{"compound": "BST 50/50 (BaSrTi2O6)", "space_group": "Imm2, no. 44", "system": "+0.75% biaxial strain in the (001) plane", "method": "PBEsol", "longest Ba bond length in the first coordination shell [Å]": 2.846, "strain along the (001) plane normal [%]": -0.406}